orthorhombic Rh5Hf2Sb in Pbam | r²SCAN | Sb 5p orbital occupancy per atom 3.3 | occupied Sb 5p band center relative to the Fermi level -5.08 eV
Ba4CeTh3As8 in R-3m | r2SCAN+rVV10 | Ba 5p orbital occupancy per atom 6.0 | band center ε_5p − E_VBM of occupied Ba states -12.75 eV | Ce 5d orbital occupancy per atom 2.2 | Ce 4f orbital occupancy per atom 1.0 | band center ε_4f − E_VBM of occupied Ce states -0.52 eV | Th 6d orbital occupancy per atom 2.4
orthorhombic PaPdBa2S5 in Cmc2_1 | r2SCAN+rVV10 | Ba 5p orbital occupancy per atom 6.0 | occupied Ba 5p band center relative to the Fermi level -12.72 eV | Pd 4d orbital occupancy per atom 9.0 | occupied Pd 4d band center relative to the Fermi level -2.65 eV | Pa 6d orbital occupancy per atom 2.8 | Pa 5f orbital occupancy per atom 1.7
orthorhombic Pt2FeMn in Cmmm | r²SCAN | Mn 3d orbital occupancy per atom 5.5 | occupied Mn 3d band center relative to the Fermi level -3.07 eV | Fe 3d orbital occupancy per atom 6.5 | occupied Fe 3d band center relative to the Fermi level -3.80 eV | Pt 5d orbital occupancy per atom 9.1 | occupied Pt 5d band center relative to the Fermi level -3.84 eV
K3Pb2CeSe6 in C2/m | r2SCAN+rVV10 | K 3p orbital occupancy per atom 6.0 | occupied K 3p band center relative to the Fermi level -13.35 eV | Pb 6s orbital occupancy per atom 1.9 | occupied Pb 6s band center relative to the Fermi level -6.86 eV | Pb 6p orbital occupancy per atom 1.6 | Ce 5d orbital occupancy per atom 2.1
Mn2SnCl6 in P-31m | r2SCAN+U+rVV10 | Mn 3d orbital occupancy per atom 5.2 | band center ε_3d − E_VBM of occupied Mn states -3.20 eV | Sn 5s orbital occupancy per atom 2.0 | band center ε_5s − E_VBM of occupied Sn states -4.66 eV | Sn 5p orbital occupancy per atom 1.3 | Cl 3p orbital occupancy per atom 5.6
monoclinic Ga3IrZr2 in Cm | r²SCAN | Ga 4p orbital occupancy per atom 2.3 | occupied Ga 4p band center relative to the Fermi level -3.46 eV
orthorhombic KH2SCl in Pmma | r2SCAN+rVV10 | K 3p orbital occupancy per atom 6.0 | band center ε_3p − E_VBM of occupied K states -11.68 eV | H 1s orbital occupancy per atom 0.6 | band center ε_1s − E_VBM of occupied H states -4.70 eV | S 3p orbital occupancy per atom 4.5 | Cl 3p orbital occupancy per atom 5.8
triclinic NpPb2CsCl8 in P-1 | r2SCAN+U | Cs 5p orbital occupancy per atom 6.0 | band center ε_5p − E_VBM of occupied Cs states -7.60 eV | Pb 6s orbital occupancy per atom 2.0 | band center ε_6s − E_VBM of occupied Pb states -7.30 eV | Pb 6p orbital occupancy per atom 1.2 | Np 6d orbital occupancy per atom 1.6
triclinic C30H26F8S2 in P-1 | r2SCAN+rVV10 | C 2p orbital occupancy per atom 2.7 | band center ε_2p − E_VBM of occupied C states -5.36 eV | H 1s orbital occupancy per atom 0.7 | band center ε_1s − E_VBM of occupied H states -5.00 eV | S 3p orbital occupancy per atom 3.8 | band center ε_3p − E_VBM of occupied S states -4.00 eV
monoclinic Ga5Pt2Sr5 in C2/m | r²SCAN | Pt 5d orbital occupancy per atom 9.2 | occupied Pt 5d band center relative to the Fermi level -3.34 eV | Ga 4s orbital occupancy per atom 1.6 | occupied Ga 4s band center relative to the Fermi level -6.01 eV | Ga 4p orbital occupancy per atom 2.5 | occupied Ga 4p band center relative to the Fermi level -1.74 eV
K2Sc2SnO6 in C2/m | r²SCAN | Sn 5p orbital occupancy per atom 0.9 | band center ε_5p − E_VBM of occupied Sn states -3.12 eV | O 2p orbital occupancy per atom 5.1 | band center ε_2p − E_VBM of occupied O states -1.45 eV